Computed values

rhombohedral CsGeBr$_{3}$ (R3m, #160) by DFT-PBEsol => lattice constant of the cubic crystal in PBEsol 5.471 Å, lowest polar frequency in PBEsol -63 cm⁻¹, negative if imaginary, depth of the deepest polar well in PBEsol 11 meV per formula unit, polarisation at the well's bottom in PBEsol 16.0 μC/cm², polar mode's effective charge in PBEsol 7.94 e